Computed values

hybrid DFT (HSE06) gives the point defect N<sub>O</sub> in theta-aluminum(III) oxide (O site, CN = 3 (Al), d<sub>avg</sub> = 1.79 Å, M = 0 μB (q = +1), 1 μB (q = 0)) (remark: a lower electronic state was found; such energies were too low in their lab check) a vertical emission energy if radiative (electron capture at charge +1) of 0.73 eV and a vertical photoionization energy (hole release from charge +1) of 5.85 eV. rev-vdW-DF2 gives the band of the symmetric C-H stretch of CH3 bonded to Ir (one mode per cell) at the reacting site after the step GaMe3 → GaMe2* + Me* on clean Ir(111) (1.0 nm² per periodic cell) (remark: not checked against measurements; the product may have lower forms) an infrared intensity (per cell, field normal to the surface) of 2.6 km/mol. PBEsol on HSE06 geometries gives a nearest-neighbor F<sub>O</sub>–Ti<sub>Ga</sub> pair in β-gallium sesquioxide (charge +1, spin 1/2, on the O site with 3 Ga at a mean 1.91 Å and the Ga site with 6 O at a mean 2.00 Å, about C1 symmetry, nucleus: Ti with 5 O at 1.95 to 2.14 Å and 1 F at 2.14 Å, part of the defect and with the most spin) (remark: transition-metal guests' couplings missed their lab check; much of the isotropic part may be the PAW potential's error; the orbital term is left out, and may be large) an isotropic ⁴⁷Ti hyperfine coupling a of 28.0 MHz. LAK on r²SCAN geometries gives an O atom (bonded to 1 In and 2 Ga; to 3 In and 1 Ga without the defect; 2.57 Å from the defect) at interstitial H (charge -1; as H on metal; nearest metals In at 1.8 Å, Ga at 1.9 Å, In at 2.5 Å, Zn at 2.6 Å and In at 3.2 Å) in amorphous In-Ga-Zn oxide (In:Ga:Zn = 2:3:1) (remark: such values missed their lab check; a learned potential made the glass; usually not the lowest form at this charge) a quadrupole coupling C_Q of ¹⁷O of -3.75 MHz. hybrid DFT (HSE06) gives C on Si's site next to Zr on Si's site in α-quartz SiO2 (P3221) (charge +1, spin 1/2, about C1 symmetry, nucleus: Si with 4 O at 1.61 to 1.62 Å, 3.91 Å from the atom with the most spin) a net spin on the atom (in its Voronoi cell) of 0.000 electrons. RPBE//rev-vdW-DF2 gives the surface reaction RhF<sub>6</sub>(ads) + H(ads) → RhF<sub>5</sub>(ads) + HF(ads) on Rh(111) bearing 9.9 preadsorbed H per nm² (slab cell with a surface area of 1.01 nm²) (remark: the barrier may be too low, as DFT didn't follow the whole path; DFT didn't follow the whole path) an activation barrier from the separately adsorbed reactants of 0.78 eV. LC-ωPBE-D3(BJ)/SMD//B3LYP-D4 gives the HF<sub>2</sub>⁻/NH<sub>4</sub>⁺ etching of the Ge-H bond of the GeH(SiH<sub>3</sub>)<sub>2</sub>-H cluster (model for SiGe) in water (direct mechanism with no adduct intermediate, 3 additional explicit waters, preformed etchant complex at 1 mol/L) (remark: this method missed its lab check) a Gibbs energy of the reactant complex relative to the separated reactants (25 °C) of 24.6 kJ/mol, a Gibbs energy of the transition state relative to the separated reactants (Ge-F forms, Ge-H breaks and H transfer, 25 °C) of 138.7 kJ/mol and a Gibbs energy of the product complex relative to the separated reactants (25 °C) of 27.1 kJ/mol. DFT (r2SCAN) gives interstitial C paired with interstitial F in CuAl<sub>2</sub> (copper dialuminide) (#140) (modelled in a 96-site supercell of the θ phase) (remark: not checked against measurements; the interaction reaches far, so further shells and periodic images may matter; only an order of magnitude, with no vibrational entropy) a log10 of the equilibrium pairing constant (the pairs' concentration over the product of the lone atoms', all per host atom, in dilute solution at 100 °C) of 4.7 and a log10 of the equilibrium pairing constant (the pairs' concentration over the product of the lone atoms', all per host atom, in dilute solution at 400 °C) of 3.1. DFT (r2SCAN) gives an O vacancy in the interface region of SiO<sub>2</sub> on Si(001), model 3 (0.4 Å from interface 1 in a-SiO<sub>2</sub>, coordinated by 2 Si) (remark: one site in one model; a metastable level in HSE06; the same calculation in HSE06 missed its lab check) a transition level above valence band of Si (+2/+1) of 0.01 eV. r²SCAN+rVV10 on r²SCAN geometries gives one additional Rh atom in normal-density a-SiO<sub>2</sub> (bond-switching model) (E<sub>F</sub> = (E<sub>VBM</sub> + E<sub>CBM</sub>)/2) (remark: not checked against measurements; the glass is a bond-switching model) a most stable charge state of 1 e. RPBE on rescaled r²SCAN geometries predicts that a freestanding [110]-oriented nanowire, 0.78 nm in diameter, of Sc-Al compound ScAl (#221) (12 atoms/cell, cell formula Al<sub>6</sub>Sc<sub>6</sub>, 300 K, I ∥ wire axis) (remark: not checked against measurements) has a ballistic conductance of 1.20 G₀, a ballistic conductance per cross-sectional area of 0.188 ×10¹⁵ S/m², a ratio to the bulk's ballistic conductance per area of 0.485, a ratio to the bulk's conductivity (at the same constant relaxation time) of 0.231 and a share of the ballistic conductance in the majority spin channel of 53 %. DFT (r2SCAN) gives CdS (cadmium monosulfide) (#186) (B4 structure, tensile axis ∥ [2-1-10], uniaxial stress state) (remark: not checked against measurements) an engineering tensile strain at the peak stress of 19.1 %.